DFT results

vdW-DF-cx predicts that the (100) surface plane of CoPt₂ (space group I4/mmm) (4.0 Å slab) has a N(E) within ~0.2 eV of EF of 1.448 states/eV per atom, a degree of spin polarisation around EF of -57.11 % and a largest local spin magnetic moment μ_spin of 2.096 μB. SG4 predicts that Y2C electride (space group R-3m) (remark: doubtful: the average over energy may be far from the value at the Fermi level itself, and can even change the other way) has a N(E) within ~0.2 eV of EF of 0.923 states/eV per atom. DFT (r2SCAN) predicts that the (10-10) surface of YCuPb (space group P63mc) (11.8 Å film) has a N(E) within ~0.2 eV of EF of 0.446 states/eV per atom. EV93 predicts that TiNb₂CN₂ (space group I4/mmm) has a N(E) within ~0.2 eV of EF of 0.354 states/eV per atom. DFT-LDA gives the (11-20) surface plane of AgSn₂Sb (space group R-3m) (8.4 Å slab) (remark: doubtful) a N(E) within ~0.2 eV of EF of 0.474 states/eV per atom. optPBE-vdW predicts that the (100) surface plane of Pd₅Ag₇ (space group C2/m) (19.3 Å slab) has a N(E) within ~0.2 eV of EF of 0.399 states/eV per atom. DFT (PBEsol) gives the (110) surface of Y2ZnAl (space group Fm-3m) (7.5 Å film) (remark: doubtful) a N(E) within ~0.2 eV of EF of 0.765 states/eV per atom. vdW-DF-C09 predicts that LaIrAl3 (space group I4mm) has a N(E) within ~0.2 eV of EF of 0.629 states/eV per atom. hybrid DFT (HSE06) gives the (10-10) surface of CoIn8 (space group P-62m) (6.7 Å film) (remark: doubtful) a N(E) within ~0.2 eV of EF of 0.558 states/eV per atom. BEEF-vdW gives the (10-10) surface plane of Pd₂Au₃CuSn₆ (space group P-3m1) (10.9 Å slab) a N(E) within ~0.2 eV of EF of 0.495 states/eV per atom. LDA+SOC gives TaSe₂ (space group R-3m) a N(E) within ~0.2 eV of EF of 0.578 states/eV per atom and a mean magnitude of the group velocity on the Fermi surface of 4.685 10⁵ m/s. DFT (r2SCAN) gives the (100) surface plane of FePt₄Ni₃ (space group I4/mmm) (3.8 Å slab) a N(E) within ~0.2 eV of EF of 0.898 states/eV per atom and a largest local spin magnetic moment μ_spin of 3.517 μB. DFT (PBEsol) predicts that the (001) surface plane of Co₂Ag₂Cu (space group C2/m) (5.5 Å slab) has a N(E) within ~0.2 eV of EF of 1.228 states/eV per atom, a degree of spin polarisation around EF of -72.25 % and a largest local spin magnetic moment μ_spin of 1.783 μB. mBEEF predicts that LaBi2Sb2 (space group Cmcm) has a N(E) within ~0.2 eV of EF of 0.473 states/eV per atom. DFT (PBEsol) predicts that the (010) surface plane of NbRu₄CuAl₄ (space group Amm2) (8.4 Å slab) has a N(E) within ~0.2 eV of EF of 0.490 states/eV per atom. DFT (r2SCAN) predicts that Co2Ni2InSb (space group P-6m2) (remark: not the ground state) has a N(E) within ~0.2 eV of EF of 0.466 states/eV per atom, a degree of spin polarisation around EF of -39.43 % and a largest local spin magnetic moment μ_spin of 1.644 μB.